Calculated properties

r²SCAN predicts that Ta on Si's site at the 90° Shockley partial in Si [Fd-3m] (Burgers vector 1/6⟨112⟩, line along ⟨110⟩, glide plane (111), core structure: glide set, with the double-period reconstruction, one defect per 15.4 Å of line) has a shortest bond length of Ta at the dislocation core in the 0 charge state of 2.41 angstrom, a Löwdin atomic charge of Ta at the dislocation core (defect charge state 0) of 0.51 e, a Hirshfeld magnetic moment of Ta at the dislocation core in charge state 0 of 0.54 μB, a lowest-energy site to core center distance (q = 0) of 0.4 angstrom and an excess Voronoi volume of its most stable site in the clean dislocation core, for charge state 0 of 2.3 %.